Computed values

NiSi [Pnma], randomly placed Cu atoms on Ni sites, 6.2 per 100 lattice sites, or 12% of the Ni sites
functional: GGA-PBEsol
typical dNN(Cu–Cu): 3.56 angstrom
typical distance d(Cu–Ni) to the closest Ni atom: 2.61 angstrom
typical distance d(Cu–Si) to the closest Si atom: 2.32 angstrom
typical dNN(Ni–Ni): 2.64 angstrom
typical distance d(Ni–Si) to the closest Si atom: 2.27 angstrom
typical dNN(Si–Si): 2.65 angstrom

free-standing (101) slab of polar orthorhombic (Pca21) ZrO2 with 8 cation layers, polar along c, each face carrying 1 NH in place of 1 O per 37 Å²
functional: r2SCAN+rVV10
remark: not checked against measurements; it may have no barrier to the lower form; only metastable
polar cation shift u⊥ w.r.t. anions (film center, toward the + face): 0.076 angstrom

C-type O3Sc2, F on the O site, spin magnetic moments of 1 and 0 μB in charge states 0 and -1, respectively
functional: HSE
remark: such energies were too low in their lab check
vertical photoionisation energy for electron release from charge state -1: 1.32 eV
vertical emission energy for radiative capture of a hole by the defect in charge state -1: 4.39 eV

zinc-blende GaP [F-43m], interstitial As, q = -1, defect density 1×10²⁰ cm⁻³, RTA at 300 K, without phonon-carrier scattering
functional: PBEsol (partly with r2SCAN force constants) + T-matrix and Boltzmann transport
remark: the same calculation in r2SCAN missed its lab check on dopants that give free carriers; the defect's scattering is probably a little low; from a small supercell, whose images affect the defect strongly
phonon frequency f_50 at 50% of the accumulated κph: 1.6 THz
phonon mean free path ℓ at which the normalised accumulated κ is 50%: 75 nm

amorphous SiO2 with a surface OH concentration of 4.1 × 10¹⁴ cm⁻², etch step (*O)SiF3 + HF(g) + MeOH(g) → *OH + CH3OH(g) + SiF4(g) (HF breaking the last Si-O back bond, with MeOH as the proton's relay; once the site has reacted with 2 HF), at the Si atom initially coordinated to three F at 1.56, 1.57 and 1.57 Å and one O at 1.60 Å, breaking the 1.60 Å bond, 1.45 nm² supercell
functional: HSE06-D3(BJ)//r2SCAN+rVV10
remark: not checked against measurements; a better way to the gas may need less; one patch of a glass that a learned potential made; one site of one small amorphous model; the surface is metastable, as it has a lower form
total desorption energy of the two gaseous products: 0.99 eV

interstitial indium near the interface between amorphous Al2O3 and the underlying amorphous InGa3Zn2O8, 2.8 Å into the amorphous InGa3Zn2O8 from interface 1, bonded to 6 O at charge +3, bonded to 1 Ga + 3 O at charge +1
functional: HSE
remark: one site in one model; this method missed its lab check
115In isotropic hyperfine interaction at the main spin-bearing atom, charge state +2: 6118.8 MHz

bare Ir(111) facet, reaction O2 → O* + O* (dissociative adsorption), 1.02 nm² surface cell
functional: r2SCAN+rVV10
d(O–O) at the TS (bond cleaved): 1.67 angstrom
lower limit of the transition-state imaginary frequency: 468 cm-1

bare (111)-oriented silver surface, ordered monolayer of the carboxylic acid C7H6O2 (R-COOH → RCOO* + ½ H2, R = phenyl), coverage 3.97 molecules nm⁻², 2 per surface cell
functional: rev-vdW-DF2
remark: this kind of calculation missed its lab check; such tilts were far too large
mean tilt angle θ of the tails relative to the surface normal: 20 °